compound; symmetry; theory; bulk modulus K [GPa]
CrMoO6; P2_1/m; r²SCAN+U+rVV10; 46